First-principles data

## tetragonal Ni₅Al₄Ge in #123
DFT-PBEsol results
ρ: 6.646 g/cm3
⟨dNN⟩: 2.482 Å
lattice parameter along the a axis: 2.896 Å
unit-cell edge length c: 14.12 Å
average distance from the Ni site to the atoms in its nearest-neighbour shell: 2.576 Å

## cubic Cd₆Si₂NF in #225
DFT-r2SCAN results
ρ: 6.540 g/cm3
⟨dNN⟩: 2.465 Å
lattice parameter along the a axis: 9.188 Å
avg. NN distance at the Cd site (2 neighbors): 2.297 Å

## trigonal PbZn₇O₈ in #156
DFT-r2SCAN results
ρ: 6.444 g/cm3
⟨dNN⟩: 1.996 Å
lattice parameter along the a axis: 6.619 Å
unit-cell edge length c: 5.385 Å
avg. NN distance at the Pb site (4 neighbors): 2.370 Å

## FeGa2 in Fddd
DFT-PBEsol results
ρ: 8.495 g/cm3
⟨dNN⟩: 2.469 Å
lattice parameter along the a axis: 4.608 Å
cell length b: 7.891 Å
unit-cell edge length c: 8.399 Å
avg. NN distance at the Ga site (10 neighbors): 2.585 Å

## tetragonal PbZnTe₂ in #123
DFT-r2SCAN results
ρ: 7.391 g/cm3
⟨dNN⟩: 3.075 Å
lattice parameter along the a axis: 4.391 Å
unit-cell edge length c: 6.150 Å
avg. NN distance at the Te site (6 neighbors): 3.095 Å

## rhombohedral BaCrF₆ in #166, AFM, alternating (10-10) planes
DFT-r2SCAN results
ρ: 4.551 g/cm3
⟨dNN⟩: 1.950 Å

## half-Heusler YNiSb, (001) in-plane biaxial strain of +0.8%
DFT-r2SCAN results
ρ: 6.961 g/cm3
⟨dNN⟩: 2.753 Å
shortest Ni nearest-neighbour distance: 2.753 Å
longest Ni bond length in the first coordination shell: 2.753 Å
lattice strain perpendicular to the (001) planes: -0.348 %

## tetragonal Co in #139
DFT-PBEsol results
remark: doubtful
ρ: 9.162 g/cm3
observed: Co (α, hexagonal, P63/mmc): density 8.9 g/cm³

## cubic IrSb in #216
DFT-r2SCAN results
ρ: 10.30 g/cm3
⟨dNN⟩: 2.542 Å
lattice parameter along the a axis: 5.872 Å
minimum nearest-neighbour distance for Ir: 2.542 Å

## VSnSe4 in C2/m
rev-vdW-DF2 results
ρ: 5.836 g/cm3
⟨dNN⟩: 2.547 Å
lattice parameter along the a axis: 13.09 Å
cell length b: 3.579 Å
unit-cell edge length c: 6.736 Å
β angle of the conventional unit cell: 118.9 degrees

## LuInAl2O6 in P4/mmm
DFT-r2SCAN results
ρ: 7.463 g/cm3
⟨dNN⟩: 1.979 Å
lattice parameter along the a axis: 5.171 Å
unit-cell edge length c: 3.659 Å
avg. NN distance at the In site (12 neighbors): 2.590 Å

## cubic Mg₂Ge, uniaxial strain ε = +2% along [001]
DFT-HSE06 results
ρ: 3.072 g/cm3
⟨dNN⟩: 2.772 Å
shortest Mg nearest-neighbour distance: 2.772 Å
longest Mg bond length in the first coordination shell: 2.772 Å
mean transverse normal strain: -0.392 %
observed: unstrained Mg2Ge (Fm-3m): density 3.086 g/cm³

## trigonal ZrAs₂O₆F₂ in #164
r2SCAN+D3(BJ) results
ρ: 3.894 g/cm3
⟨dNN⟩: 1.705 Å
lattice parameter along the a axis: 5.711 Å
avg. NN distance at the As site (4 neighbors): 1.672 Å

## Al2NO in R-3m
DFT-PBEsol results
ρ: 3.653 g/cm3
⟨dNN⟩: 2.106 Å
lattice parameter along the a axis: 2.992 Å
unit-cell edge length c: 14.77 Å
avg. NN distance at the Al site (6 neighbors): 2.121 Å

## Au2In4Sb in I4mm
DFT-r2SCAN results
ρ: 9.884 g/cm3
⟨dNN⟩: 3.026 Å
lattice parameter along the a axis: 3.293 Å
unit-cell edge length c: 30.21 Å
avg. NN distance at the Sb site (13 neighbors): 3.331 Å

## MgCd2Cl6 in C2/m
r2SCAN+rVV10 results
ρ: 3.563 g/cm3
⟨dNN⟩: 2.566 Å
lattice parameter along the a axis: 15.94 Å
cell length b: 3.756 Å
unit-cell edge length c: 7.306 Å
β angle of the conventional unit cell: 100.2 degrees